Relaxed structures from a DFT study of W(CO)6 adsorbed on a free monolayer of WSe2

They can include metastable forms and reference structures, such as a clean host or a free molecule. Learned potentials proposed many of the starting structures, and made any amorphous part.

A slab (C6O6Se32W17), relaxed in r2SCAN+rVV10 with the first atom held:
61
Lattice="13.1999 0 0 -6.5999 11.4314 0 0 0 24" pbc="T T F"
Se 1.65 0.953 5
Se 4.95 0.954 4.992
Se 8.251 0.954 4.991
Se 11.553 0.955 4.993
Se 0 3.808 4.993
Se 3.302 3.808 4.993
Se 6.602 3.811 4.993
Se 9.901 3.811 4.993
Se -1.65 6.668 4.991
Se 1.651 6.668 4.989
Se 4.952 6.667 4.992
Se 8.251 6.668 4.993
Se -3.302 9.526 4.992
Se 0.002 9.526 4.989
Se 3.301 9.526 4.989
Se 6.603 9.526 4.993
W 0 1.906 6.662
W 3.302 1.905 6.661
W 6.601 1.905 6.656
W 9.901 1.905 6.657
W -1.649 4.763 6.657
W 1.651 4.764 6.653
W 4.951 4.763 6.657
W 8.251 4.763 6.659
W -3.299 7.621 6.657
W 0.001 7.621 6.654
W 3.301 7.621 6.654
W 6.601 7.621 6.657
W -4.949 10.478 6.661
W -1.648 10.478 6.652
W 1.651 10.479 6.654
W 4.951 10.478 6.653
Se 4.954 0.948 8.319
Se 11.548 0.949 8.321
Se 1.651 0.952 8.33
Se 8.251 0.952 8.32
Se 0.003 3.815 8.32
Se 3.299 3.814 8.321
Se 6.601 3.81 8.323
Se 9.902 3.81 8.323
Se -1.648 6.669 8.32
Se 1.651 6.668 8.319
Se 4.951 6.668 8.321
Se 8.251 6.669 8.323
Se -3.294 9.526 8.32
Se 0.001 9.526 8.318
Se 3.301 9.526 8.319
Se 6.596 9.526 8.32
O 4 2.246 11.346
O -0.607 2.286 11.345
O -4.952 9.706 11.356
C 0.226 1.797 11.956
C 3.159 1.768 11.956
C -4.939 10.674 11.964
W 1.684 0.939 13.111
C 0.228 0.131 14.303
C 3.119 0.088 14.299
C 1.71 2.614 14.29
O 1.725 3.547 14.948
O -2.682 11.045 14.963
O 6.017 11.113 14.969

A slab (C6O6Se32W17), relaxed in r2SCAN+rVV10 with the first atom held:
61
Lattice="13.1999 0 0 -6.5999 11.4314 0 0 0 24" pbc="T T F"
Se 1.65 0.953 5
Se 4.952 0.952 4.999
Se 8.253 0.953 5
Se 11.552 0.951 5.006
Se 0.003 3.807 5
Se 3.302 3.809 5.001
Se 6.601 3.809 5.001
Se 9.901 3.807 5
Se -1.648 6.667 4.997
Se 1.653 6.666 4.999
Se 4.952 6.666 5.001
Se 8.251 6.666 4.999
Se -3.298 9.524 4.996
Se 0.002 9.524 4.997
Se 3.304 9.525 5
Se 6.599 9.525 5
W 0.002 1.904 6.669
W 3.302 1.904 6.664
W 6.602 1.904 6.665
W 9.901 1.904 6.669
W -1.648 4.762 6.661
W 1.652 4.761 6.665
W 4.952 4.761 6.666
W 8.252 4.761 6.665
W -3.298 7.619 6.662
W 0.002 7.619 6.662
W 3.302 7.619 6.665
W 6.602 7.619 6.664
W -4.947 10.477 6.66
W -1.648 10.477 6.662
W 1.651 10.477 6.661
W 4.952 10.476 6.669
Se 1.655 0.947 8.328
Se 8.249 0.947 8.329
Se 4.952 0.95 8.328
Se 11.552 0.951 8.337
Se 0 3.813 8.328
Se 3.301 3.808 8.331
Se 6.602 3.808 8.331
Se 9.903 3.813 8.328
Se -1.648 6.667 8.326
Se 1.651 6.667 8.329
Se 4.952 6.668 8.331
Se 8.252 6.667 8.328
Se -3.298 9.524 8.326
Se 0.001 9.524 8.326
Se 3.297 9.524 8.328
Se 6.607 9.524 8.327
O 4.977 9.701 11.345
O 0.683 2.28 11.365
O 9.29 2.263 11.375
C -0.148 1.784 11.974
C 10.126 1.775 11.984
C 4.985 10.666 11.959
W 11.595 0.918 13.125
C 10.158 0.068 14.311
C 13.051 0.069 14.288
C 11.599 2.57 14.336
O -5.936 11.026 14.937
O -1.599 3.487 15.017
O 2.758 11.025 14.974

A slab (C6O6Se32W17), relaxed in r2SCAN+rVV10 with the first atom held:
61
Lattice="13.1999 0 0 -6.5999 11.4314 0 0 0 24" pbc="T T F"
Se 1.65 0.953 5
Se 4.95 0.952 4.997
Se 8.251 0.951 4.996
Se 11.551 0.952 4.998
Se 0.002 3.811 4.997
Se 3.3 3.811 4.997
Se 6.601 3.811 4.994
Se 9.901 3.811 4.994
Se -1.648 6.67 4.997
Se 1.651 6.669 5
Se 4.949 6.67 4.997
Se 8.251 6.669 4.995
Se -3.299 9.528 4.998
Se 0 9.527 5
Se 3.301 9.527 5
Se 6.6 9.528 4.998
W 0 1.906 6.663
W 3.302 1.906 6.662
W 6.601 1.907 6.659
W 9.9 1.906 6.659
W -1.65 4.764 6.66
W 1.651 4.763 6.664
W 4.952 4.764 6.659
W 8.251 4.764 6.659
W -3.3 7.621 6.66
W 0.001 7.622 6.664
W 3.3 7.622 6.664
W 6.601 7.621 6.66
W -4.949 10.478 6.663
W -1.65 10.48 6.664
W 1.651 10.479 6.664
W 4.951 10.48 6.664
Se 1.651 0.953 8.329
Se 4.954 0.956 8.325
Se 8.251 0.955 8.325
Se 11.548 0.956 8.325
Se -0.003 3.812 8.325
Se 3.305 3.812 8.325
Se 6.601 3.811 8.324
Se 9.9 3.811 8.324
Se -1.651 6.668 8.326
Se 1.651 6.668 8.33
Se 4.952 6.668 8.326
Se 8.251 6.668 8.324
Se -3.3 9.523 8.326
Se 0 9.527 8.329
Se 3.301 9.527 8.329
Se 6.601 9.523 8.326
O 1.667 3.647 11.384
O -2.634 11.084 11.388
O 5.971 11.091 11.4
C 0.206 0.144 12.012
C 3.135 0.14 12.003
C 1.67 2.684 12
W 1.675 0.994 13.159
C 3.125 1.833 14.338
C 0.238 1.836 14.351
C -4.919 10.764 14.355
O -0.56 2.305 15.02
O 3.931 2.3 15
O -4.915 9.84 15.027

A slab (C6O6Se32W17), relaxed in r2SCAN+rVV10 with the first atom held:
61
Lattice="13.1999 0 0 -6.5999 11.4314 0 0 0 24" pbc="T T F"
Se 1.65 0.953 5
Se 4.949 0.955 5.002
Se 8.249 0.956 5
Se 11.547 0.955 4.996
Se 0 3.812 4.996
Se 3.298 3.812 5
Se 6.596 3.811 4.999
Se 9.897 3.812 4.996
Se -1.651 6.672 4.996
Se 1.65 6.669 4.995
Se 4.949 6.669 4.997
Se 8.25 6.672 4.996
Se -3.3 9.528 5
Se -0.001 9.532 4.998
Se 3.298 9.53 4.996
Se 6.6 9.529 4.997
W -0.002 1.905 6.66
W 3.298 1.908 6.665
W 6.599 1.908 6.665
W 9.899 1.908 6.664
W -1.651 4.765 6.657
W 1.648 4.766 6.664
W 4.947 4.765 6.664
W 8.247 4.767 6.659
W -3.301 7.622 6.664
W 0.002 7.624 6.658
W 3.3 7.624 6.659
W 6.599 7.623 6.661
W -4.95 10.48 6.664
W -1.651 10.48 6.665
W 1.65 10.482 6.663
W 4.949 10.481 6.66
Se 1.647 0.955 8.328
Se 4.949 0.955 8.33
Se 8.251 0.956 8.33
Se 11.55 0.952 8.325
Se -0.006 3.809 8.323
Se 3.297 3.814 8.331
Se 6.599 3.814 8.328
Se 9.898 3.819 8.323
Se -1.644 6.669 8.322
Se 1.65 6.674 8.323
Se 4.948 6.672 8.326
Se 8.247 6.67 8.326
Se -3.301 9.526 8.331
Se 0 9.527 8.327
Se 3.3 9.528 8.326
Se 6.598 9.527 8.327
O 1.087 5.133 11.342
O 10.58 2.327 11.363
O -3.207 6.941 11.366
C 10.963 3.231 11.949
C 0.116 5.014 11.933
C -2.61 6.161 11.951
W -1.569 4.804 13.081
C -0.555 3.475 14.264
C 9.987 4.598 14.284
C -0.91 6.342 14.26
O 0.007 2.736 14.929
O -0.542 7.199 14.92
O 9.072 4.485 14.959
